formula & space group & system & functional & result \\
\hline
ordered Si₀.₅Sn₀.₅ & I4̄m2 & Mg dopant on a Sn site (next to 4 Sn), 1 of 25 replaced & DFT-LDA & density of states N(E) averaged over approximately EF ± 0.4 eV 0.144 states/eV per atom \\
VMo₂Se₆ & Cm & - & HSE06 hybrid DFT & density of states N(E) averaged over approximately EF ± 0.4 eV 0.062 states/eV per atom; spin polarization P close to the Fermi level -48.58 %; largest local magnetic moment (spin contribution) 1.161 Bohr magnetons \\
Au₄Pd₂Sr & I4/mmm & neutral Sr vacancy, 28 atoms per supercell & DFT (PBEsol) & density of states N(E) averaged over approximately EF ± 0.4 eV 0.452 states/eV per atom \\
Ir₂RuY₄ & R3̄m & neutral antisite Y on the Ru sublattice, 28 atoms per supercell & DFT (PBEsol) & density of states N(E) averaged over approximately EF ± 0.4 eV 0.583 states/eV per atom \\
Pd3AuBi2Sb6 & R-3 & neutral Bi-on-Au antisite, 48-atom cell & DFT (PBEsol) & density of states N(E) averaged over approximately EF ± 0.4 eV 0.425 states/eV per atom \\
Ga₅IrZr & P4/mmm & - & optB88-vdW & density of states N(E) averaged over approximately EF ± 0.4 eV 0.379 states/eV per atom \\
NbWAl6 & C2/m & neutral Al vacancy (next to 8 Al, 3 Nb and 1 W), 24-atom cell & r2SCAN meta-GGA & density of states N(E) averaged over approximately EF ± 0.4 eV 0.205 states/eV per atom \\
AlLuC & P2₁/m & - & DFT (PBEsol) & density of states N(E) averaged over approximately EF ± 0.4 eV 0.140 states/eV per atom; polycrystalline shear modulus in the Voigt-Reuss-Hill approximation 92.64 GPa; E_Hill 218.4 GPa; Hill-averaged Poisson ratio 0.179; longitudinal sound speed in the polycrystalline material 5.475 km s⁻¹; vt (polycrystal) 3.424 km s⁻¹ \\
LaPdAuSn2 & P4/nmm & neutral Sn-on-Pd antisite, 30-atom cell & r2SCAN+SOC & density of states N(E) averaged over approximately EF ± 0.4 eV 0.379 states/eV per atom \\
In2TeSe & R-3m & P substituting for Se, 1 in 7 & DFT (PBEsol) & density of states N(E) averaged over approximately EF ± 0.4 eV 0.429 states/eV per atom \\
Al₂RhNb & Cmmm & - & DFT (PBEsol) & density of states N(E) averaged over approximately EF ± 0.4 eV 0.381 states/eV per atom; polycrystalline shear modulus in the Voigt-Reuss-Hill approximation 88.69 GPa; E_Hill 228.0 GPa; Hill-averaged Poisson ratio 0.285; longitudinal sound speed in the polycrystalline material 6.478 km s⁻¹; vt (polycrystal) 3.550 km s⁻¹ \\
Zr₂Sc₂Se₅S & Pm & - & SCAN & density of states N(E) averaged over approximately EF ± 0.4 eV 0.275 states/eV per atom \\